Simulation summary

1. Nb5Se4 in I4/m, (101) surface, 12.9 Å film: r2SCAN work function φ 3.78 eV
2. SnSi6C7 in R3, N substituting for C (next to 3 Si), 4.76% N: r2SCAN length of lattice vector a 8.302 angstrom, c-axis lattice parameter 7.705 angstrom, average of the 3 shortest interatomic distances from the doping site 1.873 angstrom, change in cell volume per atom -0.565 %
3. Zr5AlSn2 in C2/c, neutral Zr interstitial, 32-atom cell, from the pure elements: PBEsol formation energy E$_f$ 3.43 eV
4. Ag$_3$PTe$_4$ in Pmn2$_1$, no. 31, (100) facet, 17.3 Å thick: HSE06 calculated smallest valence-to-conduction band gap at the same k-point 1.307 eV
5. NbMoS2Se2, sheet: WC (remark: doubtful) work function φ 5.63 eV
6. SnRh$_2$Cr in I4/mmm, no. 139, neutral Rh antisite on the Sn site ($\mathrm{Rh_{Sn}}$), simulation box of 32 atoms: TM DOS spin polarization near E$_F$ -9.46 %, cell spin magnetic moment 2.052 μB, maximum site-projected spin moment 2.890 μB
7. Cu$_3$NiPt$_2$ in C2/m, no. 12: PBEsol enthalpy of formation -0.11 eV/atom
8. Ca2LaInSe2S2 in P2/m: HSE06 calculated bandgap 0.41 eV
9. Y$_4$AsP$_2$ in P2$_1$/m, no. 11, neutral As antisite on the P site ($\mathrm{As_{P}}$), simulation box of 28 atoms: PBEsol DOS within ~0.4 eV of E$_F$ 0.588 states/eV per atom
10. ScNbGe in P4/nmm, (001) surface, 22.1 Å film: AM05 specific surface energy 1.20 J/m2
11. Sn$_4$AuNi in P2$_1$/c, no. 14, (001) facet, 9.9 Å thick: HSE06 calculated bandgap 0.00 eV
12. AlZr$_2$C in R$\bar{3}$m, no. 166, neutral Zr monovacancy ($\mathrm{V_{Zr}}$), simulation box of 28 atoms: PBEsol DOS within ~0.4 eV of E$_F$ 0.517 states/eV per atom